DFT results

According to HISS, a single Cl-for-O substitution in amorphous-phase InGaZnO4 (O site with initial bond lengths O–In = 2.06, 2.21, 2.24 Å and O–Zn = 2.16 Å) (remark: a learned potential made the glass; not checked against measurements; one site in one model; includes a lasting rearrangement of the glass) has a V_O filling energy per ½Cl2 (charge 0 vacant, +1 occupied, ε_F at the CBM, negative if energy is released) of -1.30 eV and a V_O filling energy per ½Cl2 (charge +2 vacant, +1 occupied, ε_F at the CBM, negative if energy is released) of -3.06 eV.